{"formula": "gaseous CrO(OH)(OtBu)", "case": "name: (tert-butoxo)(hydroxo)oxochromium", "xc": "ωB97M-V//ωB97X-D3(BJ)", "remark": "not checked against measurements", "EA (adiabatic) [eV]": 1.79}
{"formula": "gaseous NbCl3(NEtMe)", "case": "name: trichloro(ethylmethylamido)niobium", "xc": "ωB97M-V//ωB97X-D3(BJ)", "remark": "not checked against measurements", "EA (adiabatic) [eV]": 1.77}
{"formula": "gaseous WO", "case": "name: tungsten monoxide", "xc": "ωB97M-V//ωB97X-D3(BJ)", "remark": "includes a large, rough spin-orbit shift; a ground state's spin is unsure", "EA (adiabatic) [eV]": 0.99}
{"formula": "gaseous Mo(CO)3", "case": "name: tricarbonylmolybdenum", "xc": "ωB97M-V//ωB97X-D3(BJ)", "EA (adiabatic) [eV]": 1.08}
{"formula": "gaseous BCl(AsH3)", "case": "name: (arsine)chloroboron", "xc": "B2GP-PLYP-D3(BJ)//ωB97X-D3(BJ)", "remark": "not checked against measurements; the neutral has a lower form; this method's vertical and adiabatic electronic energies are in an impossible order, so at least one is poor", "EA (adiabatic, to the rearranged anion) [eV]": 3.18}
{"formula": "gaseous V(tBu)Cl2", "case": "name: (tert-butyl)dichlorovanadium", "xc": "ωB97M-V//ωB97X-D3(BJ)", "remark": "not checked against measurements", "EA (adiabatic, to the rearranged anion) [eV]": 2.07}
{"formula": "gaseous CuCl2", "case": "name: copper dichloride", "xc": "ωB97M-V//ωB97X-D3(BJ)", "remark": "the double hybrid and the other functionals disagree", "EA (adiabatic) [eV]": 4.20}
{"formula": "gaseous Ni(Me-amd)2", "case": "name: bis(N,N'-dimethylacetamidinato)nickel", "xc": "B2GP-PLYP-D3(BJ)//ωB97X-D3(BJ)", "remark": "not checked against measurements", "EA (adiabatic) [eV]": 0.63, "anion vertical detachment energy [eV]": 1.38}
{"formula": "gaseous Hf(allyl)(NMe2)2", "case": "name: (allyl)bis(dimethylamido)hafnium", "xc": "ωB97M-V//ωB97X-D3(BJ)", "remark": "not checked against measurements", "EA (adiabatic) [eV]": 0.46}
{"formula": "gaseous NiO2", "case": "name: nickel dioxide", "xc": "ωB97M-V//ωB97X-D3(BJ)", "remark": "unsure, as CCSD(T) disagrees; a ground state's spin is unsure", "EA (adiabatic) [eV]": 3.17}
{"formula": "gaseous MoO", "case": "name: molybdenum monoxide", "xc": "ωB97M-V//ωB97X-D3(BJ)", "remark": "a ground state's spin is unsure", "EA (adiabatic) [eV]": 1.18}
{"formula": "gaseous Ti(O)H", "case": "name: hydridooxotitanium", "xc": "CCSD(T)//ωB97X-D3(BJ)", "EA (adiabatic) [eV]": 1.17}